Within PBEsol ΔSCF on r2SCAN+rVV10 geometries, an N atom (in C8H25N4Ti; bonded to H, 2 C and Ti; donating an H bond to O) of reacted Ti(NMe2)4 (turned into C8H25N4Ti (with H from the slab, on O)) on (0001) face of beta-Si₃N₄ bearing 6.0 OH and 6.0 NH species per square nanometre (adsorbed at an areal density of 0.67/nm²) (remark: its lab check passed, but had no case like this; the surface is metastable, as it has a lower form; other products may be lower) is found to have a N 1s core-level binding energy (CLBE, from the surface's pre-adsorption vacuum level, aligned to one measured peak) of 405.64 eV and a ΔBE(N 1s) vs. the substrate peak of 2.72 eV.
An N atom (in C6H18N3Zr; bonded to 2 C and Zr; one of 2 alike) of the adsorbed product of the step O-H* + Zr(NMe2)4 → O-Zr(NMe2)3* + HNMe2 on hydroxylated monoclinic HfO2(-111), with 2.3 terminal OH, 2.3 bridging OH and 2.3 H2O per nm² (coverage 0.76 per nm²) was studied in PBEsol ΔSCF on r2SCAN+rVV10 geometries (remark: its lab check passed, but had no case like this; the product may have lower forms), where its N 1s core-level binding energy (CLBE, from the surface's pre-adsorption vacuum level, aligned to one measured peak) equals 402.68 eV.